Calculated properties

When Cu2AlGaO4 (P-3m1) (-2.4% biaxial strain in the (10-10) plane, other dimensions held) is calculated with SevenNet-l3i5 (machine-learned potential), the E(ε) − E(0) is 20.00 meV/atom and the mean in-plane stress (negative in compression) is -13.16 GPa.

When rhombohedral Ti3V2CN4 (R3m, no. 160) (+1.8% shear deformation between [0001] and [1-100]) is calculated with GFN1-xTB (tight binding), the E(ε) − E(0) is 0.906 meV/atom and the shear stress τ is 1.890 GPa.

We ran LDA on an isolated sheet of PdSeO3 (biaxially strained in plane by -1.5%) (remark: doubtful: it includes the strain energy of another functional's geometry) and found that its E(ε) − E(0) is -1.372 meV/atom.

We ran PET-OMAD-S (machine-learned potential) on SnSi7 (P-43m) (-1% biaxial strain in the (001) plane) and found that its E(ε) − E(0) is 1.557 meV/atom and its mean in-plane stress (negative in compression) is -1.199 GPa.

When artroeite (H2PbAlO2F3) (ε_biax = +2.4% in the (001) plane) is calculated with CHGNet 0.3.0 (machine-learned potential), the E(ε) − E(0) is 3.021 meV/atom and the mean in-plane stress (negative in compression) is 1.675 GPa.

When Zr2Ir (I4/mcm) (+1% biaxial strain in the (001) plane, other dimensions held) is calculated with PET-MAD-S 1.6 (machine-learned potential), the E(ε) − E(0) is 4.247 meV/atom and the mean in-plane stress (negative in compression) is 3.280 GPa.

When orthorhombic PtAuSn8 (C222, no. 21) (ε_biax = -2.4% in the (010) plane) is calculated with PET-OMAD-S (machine-learned potential), the E(ε) − E(0) is 8.969 meV/atom and the mean in-plane stress (negative in compression) is -2.600 GPa.

We ran GFN1-xTB (tight binding) on c-BP (uniaxial strain ε = -4.5% along [111]) and found that its E(ε) − E(0) is 28.98 meV/atom and its uniaxial normal stress (compression negative) is -17.55 GPa.